Computed values

CrGaSe3 (space group Cmc21) was studied in vdW-DF2, where its average electron effective mass equals 0.79 m0. Within rev-vdW-DF2, Ba₂Sr₈Mg (space group P4/mmm, no. 123) is found to have a near-Fermi-level density of states (DOS, window half-width ≈ 0.4 eV) of 1.378 states/eV per atom.